Calculated properties

Within scalar-relativistic r2SCAN, the isolated neutral As–Bi diatomic system (lowest electronic state found, spin-unrestricted) is found to have a number of unpaired electrons (nα − nβ) at r = 0.35 Å of 0.00, a number of unpaired electrons (nα − nβ) at r = 0.4 Å of 2, a number of unpaired electrons (nα − nβ) at r = 0.45 Å of 4, a number of unpaired electrons (nα − nβ) at r = 0.6 Å of 2, a number of unpaired electrons (nα − nβ) at r = 0.7 Å of 0.00 and a number of unpaired electrons (nα − nβ) at r = 0.8 Å of 0.00.